DFT results

- RuCo₅Cu₂ [P-6m2, hexagonal]: PET-OMat-S (machine-learned potential) energy of formation 0.13 eV/atom